HSE06 predicts that KNbI₆ (space group R3̄, rhombohedral) has a calculated energy band gap of 1.34 eV.